The reaction O-SiHMe2* + H2O → O-SiMe2(OH)* + H2 (co-reactant's ligand exchange; following O-H* + SiH2Me2 → O-SiHMe2* + H2; the grafted Si is bonded to one O of the surface) on hydroxylated α-cristobalite SiO2(101) (single silanols, 4.9 OH/nm²) (lateral cell size 1.63 nm²) was studied in transition-state theory on RPBE//r²SCAN+rVV10 (remark: r2SCAN+rVV10 missed its lab check on barriers), where its log10 of the rate of crossing the barrier in s⁻¹ (from the gas at 1 Torr, per free site, 100 °C) equals -17.6, its log10 of the rate of crossing the barrier in s⁻¹ (from the gas at 1 Torr, per free site, 200 °C) equals -13.9, its log10 of the rate of crossing the barrier in s⁻¹ (from the gas at 1 Torr, per free site, 300 °C) equals -11.5, its log10 of the rate of crossing the barrier in s⁻¹ (from the gas at 1 Torr, per free site, 400 °C) equals -9.8, its log10 of the rate constant of crossing the barrier in s⁻¹ (from the adsorbed state, 100 °C) equals -10.2 and its log10 of the rate constant of crossing the barrier in s⁻¹ (from the adsorbed state, 200 °C) equals -6.0.